Simulation summary

HSE gives Cr2Co5Ni (I4/mmm) (remark: doubtful: it includes the strain energy of another functional's geometry) a formation energy of 0.16 eV/atom.
optB88-vdW gives SiSn2Ti3Zr3 (P-62m, hexagonal) (remark: doubtful: it includes the strain energy of another functional's geometry) a formation energy of -0.58 eV/atom.
r²SCAN predicts that CoSi2TaV (I-4m2, tetragonal) (remark: doubtful) has a formation energy of -0.02 eV/atom.
rev-vdW-DF2 predicts that S3SeSn4 (P-1, triclinic) has a formation energy of -0.56 eV/atom.
vdW-DF-C09 gives Ti5S4Se6 (C2/m) (C2/m order with 23% unlike pairs) (remark: doubtful: it includes the strain energy of another functional's geometry) a formation energy of -1.41 eV/atom.
MACE-MPA-0 (machine-learned potential) predicts that CaMgO6Ti2 (Pmn2_1, orthorhombic) has a formation energy of -3.14 eV/atom.
HSE gives CdO2S2Sr2Zn (P3m1, trigonal) a formation energy of -1.87 eV/atom.
HSE predicts that In4N2PSb (Amm2, orthorhombic) (remark: doubtful: it includes the strain energy of another functional's geometry) has a formation energy of 0.18 eV/atom.